Q: What does r2SCAN+rVV10 give for NpSm$_3$K$_3$S$_8$ (No. 166)?
A: The electron mass (in the ab plane) is 2.9 m_e.

Q: What does r2SCAN meta-GGA give for EuLi$_2$GeSe$_4$ (No. 121)?
A: The electron mass (in the ab plane) is 0.54 m_e and the electron mass (along c) is 0.42 m_e.

Task: estimate the r2SCAN+rVV10 result for Sc$_2$CeTl$_3$S$_6$ (No. 12).
Answer: electron mass (at 9° from the normal to the ab plane) 0.91 m_e, electron mass (at 9° from a) 1.6 m_e and electron mass (along b) 2.2 m_e

Q: What does r2SCAN+rVV10 give for C8H9CoNO6 (P-1, no. 2)?
A: The electron mass (at 2° from c) is 35 m_e.